Calculated properties

GGA-PBEsol run on Lu2O5Sr2 in P4/mmm, #123 finished: volume per atom = 16 A^3/atom
LAK run on Ni5AlAs in P4/mmm finished: volume per atom = 12 A^3/atom
SevenNet-l3i5 (machine-learned potential) run on Co3Fe3Mn2 in Fmmm, #69 finished: volume per atom = 11 A^3/atom
rev-vdW-DF2 run on ReSe2Te2V in P-6m2, #187 finished: volume per atom = 23 A^3/atom